| compound | symmetry | functional | result |
|---|---|---|---|
| MgHg3O4 | P-1 | r²SCAN+rVV10 | mass per unit volume 9.64 g/cm³; energy relative to competing phases 69 meV/atom; atomisation energy per atom 2.95 eV per atom |
| MoSi2O7 | P21, #4 | r²SCAN+rVV10 | calculated band-gap energy 2.22 eV |
| MoZn3O6 | Pnma, #62 | DFT-r2SCAN | formation energy from the elements -1.80 eV per atom |
| Be2LiBO4 | Pmn21, #31 | DFT-HSE06 | calculated lowest direct bandgap 9.86 eV |